First-principles data

gas-phase W(CO)5 + H2S → WH(SH)(CO)5 oxidative addition transition state, along the singlet reaction coordinate / ωB97X-D3(BJ) / breaking S–H bond length: 1.90 Å / Mayer bond order (MBO) of the S–H bond being broken: 0.24 / W···S separation in the nascent bond: 2.56 Å / Mayer bond order of the forming W-S bond: 0.75 / W···H separation in the nascent bond: 1.75 Å / Mayer bond order of the forming W-H bond: 0.55
the reactant complex of the gas-phase oxidative addition Rh(C2H4)(acac) + H2S → RhH(C2H4)(acac)(SH), singlet; acac: acetylacetonate / ωB97X-D3(BJ) / S–H distance (bond broken in the reaction): 1.35 Å / Mayer bond order (MBO) of the S–H bond cleaved during the reaction: 0.95 / Rh-S internuclear distance for the bond formed in going from reactants to products: 2.26 Å / MBO(Rh–S) for the bond formed during the reaction: 0.72 / Rh-H internuclear distance for the bond formed in going from reactants to products: 2.87 Å / MBO(Rh–H) for the bond formed during the reaction: 0.00